According to r²SCAN+rVV10, the reaction O-H* + MoOF4 → O-MoOF3* + HF at a full inhibitor layer of bis(dimethylamino)dimethylsilane (bound by SiMe2(NMe2)2 + H* → SiC4H12N* + C2H7N; 1.8 per nm²) on amorphous Al<sub>2</sub>O<sub>3</sub> with 7.2 OH/nm² (supercell area of 1.11 nm²) (remark: one patch of a glass that a learned potential made; the slab has a lower form) has a transition-state Bader charge of the reacting O atom of -1.28 e, a transition-state Bader charge of the reacting H atom of 0.67 e, a transition-state Bader charge of the reacting Mo atom of 2.98 e and a transition-state Bader charge of the reacting F atom of -0.74 e.
According to PBEsol ΔSCF on r²SCAN+rVV10 geometries, an O atom (in C9H9O3Ru; bonded to C) of the adsorbed product of the step Ru(dmbd)(CO)3 → C9H9O3Ru* + H* (Ru(dmbd)(CO)3 dissociates at a C-H bond of one of the diene's methyls; dmbd = 2,3-dimethylbutadiene) on Ru(0001)-p(2×2)-O (θ = 1/4, hcp sites) (adsorbate coverage of 0.99 per nm²) (remark: not checked against measurements; the product may have lower forms) has an E<sub>B</sub>(O 1s) + φ(adsorbate-free surface) − E<sub>B</sub>(O 1s of gaseous Ru(dmbd)(CO)<sub>3</sub>, site bonded to C) of -0.74 eV.